Calculated properties

At the DFT (PBE) level, Ge-site Ga (site 2 of 5) in ordered Ge0.625Si0.375 [P3m1] (dopant: Ga, 20%) shows a calculated gap between filled and empty levels of 0.000 eV.
At the PET-OMat-S (machine-learned potential) level, Ga-site Zn in aluminum gallium arsenide AlGa2As3 [Imm2] (site fraction 1/10) shows a substitution energy of 0.44 eV.
At the rev-vdW-DF2 level, tetragonal WSi2 (001) (15.7 Å slab) shows a work function of 4.68 eV. When WSi2 (I4/mmm) is measured, the work function is 4.62 eV.
According to DFT (PBE), Hf-site Zr in HfWCN [P3m1] (site fraction 1/9) has a density of states within about 0.4 eV of the Fermi level of 0.388 states/eV per atom.